DFT results

## ZnNb3 in Pm-3m, no. 221
r2SCAN results
number of 4d electrons per niobium atom in filled states: 4.4
normalized first moment of the occupied Nb 4d projected density of states about E_F: -1.88 eV
number of 3d electrons per zinc atom in filled states: 9.9
normalized first moment of the occupied Zn 3d projected density of states about E_F: -7.11 eV

## Sc2CoZn in Fm-3m
r2SCAN results
unscreened Drude plasma frequency ħω_p: 4.65 eV
lowest plasmon frequency: 13.64 eV
α_s (opaque sample): 47 %
light transmittance τ_v of a 10 nm layer: 31 %
absorptive part ε_2 of the interband dielectric function averaged from 800 to 2500 nm: 18

## Mg(IO3)2 in P21
r2SCAN results
Bader volume averaged over Mg sites: 4.7 Å^3
Bader volume averaged over I sites: 16.6 Å^3
Bader volume averaged over O sites: 16.1 Å^3

## CrNi12Si3 in P4/mmm
r2SCAN results
3d-projected local density of states at the Fermi level per eV per chromium atom: 0.91
3d-projected local density of states at the Fermi level per eV per nickel atom: 0.63
3p-projected local density of states at the Fermi level per eV per silicon atom: 0.10

## Al3Cu2Sr2 in C2/m, no. 12
r2SCAN results
spectral width of the indefinite-permittivity range: 0.00 eV
absorptive part ε_2 of the interband dielectric function averaged from 800 to 2500 nm: 28

## Sn3Pt4MnBa2 in P-4m2, no. 115
r2SCAN results
DOS(E_F): 0.48 per eV per atom

## GaAuMg2 in Fm-3m, no. 225
r2SCAN results
nearest-neighbour Mg–Au distance: 2.85 angstrom
nearest-neighbour Mg–Ga distance: 2.85 angstrom

## Ra3Ir2H12 in P-3m1
r2SCAN + spin-orbit coupling results
valence-band spin splitting: 0.00 meV
α (VB spin splitting): 0.00 eV Å
conduction-band spin splitting Δ_c: 0.00 meV
linear spin-splitting coefficient of the conduction band: 0.00 eV Å

## NpCoSrO5 in C2/c, no. 15
r2SCAN+U shifted to the HSE06 gap results
calculated absorption onset relative to the band gap: 0.79 eV
direct absorption onset at α = 10 μm⁻¹: 3.62 eV
direct contribution to the absorption coefficient at 589 nm: 0.00 per μm
ideal solar cell efficiency η (thickness L = 0.5 μm, direct absorption): 1.7 %

## Au5Cu6Mn in Immm, no. 71
r2SCAN results
ħω_p: 6.55 eV
root mean square (RMS) electron velocity on the Fermi surface: 8.47 ×10⁵ m/s
resistivity–mean free path product (ρλ): 10.6 ×10⁻¹⁶ Ω m²
lowest Drude plasma frequency: 6.43 eV
maximum plasma energy ħω_p: 6.74 eV
ρλ along the most favorable axis: 10.4 ×10⁻¹⁶ Ω m²

## Zr3PdZn8 in R3m
r2SCAN results
magnetization: 0.10 T
spin polarization at the Fermi level: 2 %

## Au2PtPdBa6 in R3, no. 146
r2SCAN results
nearest-neighbour Ba–Pt distance: 3.16 angstrom
nearest-neighbour Ba–Pd distance: 3.22 angstrom
nearest-neighbour Ba–Au distance: 3.29 angstrom

## Pu2InBr6 in P-31m, no. 162
r2SCAN+U results
heat of formation: -1.71 eV/atom

## IrRhTi2 in Fm-3m, no. 225
r2SCAN results
avg. Bader charge (Ti): 1.51 e
avg. Bader charge (Rh): -1.13 e
avg. Bader charge (Ir): -1.90 e

## CoMn in Imma, no. 74
r2SCAN + spin-orbit coupling results
anisotropy constant K: 0.47 MJ/m³
magneto-crystalline anisotropy energy E_MCA: 0.036 meV per magnetic atom
μ₀H_a: 0.48 T
magnetic hardness parameter κ: 0.31
theoretical maximum energy product: 760 kJ/m³
spin-only magnetisation: 2.48 T

## MnCdKCl5 in C2/c, no. 15
r2SCAN+U+rVV10 results
nearest-neighbour Mn–Cl distance: 2.36 angstrom
nearest-neighbour Cd–Cl distance: 2.52 angstrom
nearest-neighbour K–Cl distance: 3.07 angstrom